{"formula": "VFe2Co", "sg": "P4/mmm", "xc": "PBEsol", "remark": "doubtful", "magnetization M [μB per atom]": 1.08}
{"formula": "inverse Heusler Mn2RuSi", "sg": "F-43m", "case": "(110) surface, 6.1 Å film", "xc": "PBEsol", "remark": "doubtful", "γ_surf [J/m2]": 2.83}
{"formula": "MgW", "sg": "Cmmm", "case": "Cd substituting for Mg, under -1% of biaxial strain in the (010) plane, 1 in 18", "xc": "PBEsol", "average DOS within approximately ±0.4 eV of the Fermi level [states/eV per atom]": 0.571}
{"formula": "Li4AgInSn2", "sg": "R-3m", "xc": "PBE", "average DOS within approximately ±0.4 eV of the Fermi level [states/eV per atom]": 0.269}
{"formula": "indium monobismuthide", "sg": "P4/nmm", "case": "tin atom occupying a bismuth lattice site (SnBi), 25% Sn doping, +0.5% biaxial strain in the (001) plane", "xc": "r²SCAN", "average DOS within approximately ±0.4 eV of the Fermi level [states/eV per atom]": 0.448}
{"formula": "PtCdPb", "sg": "P4/nmm", "xc": "PW91", "remark": "doubtful: it includes the strain energy of another functional's geometry", "heat of formation [eV per atom]": -0.21}
{"formula": "ZrOs (110)", "sg": "Pm-3m", "case": "slab thickness = 13.9 Å", "xc": "PBE", "average DOS within approximately ±0.2 eV of the Fermi level [states/eV per atom]": 0.609}
{"formula": "wurtzite cadmium(II) telluride (11-20)", "sg": "P63mc", "case": "slab thickness = 11.7 Å", "xc": "PBE0@PBE", "ionization potential (IP) [eV]": 6.20, "experimental value": "CdTe (F-43m): ionisation energy = 5.78 eV"}
{"formula": "silicon ditelluride", "sg": "P-3m1", "xc": "PBE+D3(BJ)", "atomic volume [A^3/atom]": 26.3}
{"formula": "Na3Pb2", "sg": "Cmmm", "xc": "PBEsol", "remark": "doubtful: it includes the strain energy of another functional's geometry", "heat of formation [eV per atom]": -0.12}
{"formula": "Al4Sb3As", "sg": "P-43m", "xc": "PBE+D3(BJ)", "Voigt–Reuss–Hill shear modulus [GPa]": 31.51, "VRH-averaged elastic modulus E [GPa]": 79.97, "max. Γ phonon freq. (computed cell) [1/cm]": 357.7, "ΔH_mix relative to AlAs (F-43m) and AlSb (F-43m) [meV atom⁻¹]": 22.77, "Poisson's ratio from the Hill-averaged bulk and shear moduli": 0.269, "empirically estimated Vickers hardness [GPa]": 4.758}
{"formula": "InGa2P3", "sg": "Cmc21", "xc": "LDA", "remark": "doubtful: it includes the strain energy of another functional's geometry", "heat of formation [eV per atom]": -0.33}